formula, space group, case, method, remark, mean electron effective mass [electron masses]
BaHfO6SnSr, "P4_2/m, no. 84", -, LAK, -, 0.39
Rb3Ge3Br2ClI6, Cm, "+1.5% biaxial strain in the (001) plane, other dimensions held", PBEsol, -, 0.12
YGa2N3 (yttrium gallium nitride), "Immm, no. 71", -, PBE, -, 0.09
ordered MoSe0.25Te1.75, "P3m1, no. 156", -, rev-vdW-DF2, doubtful, 0.83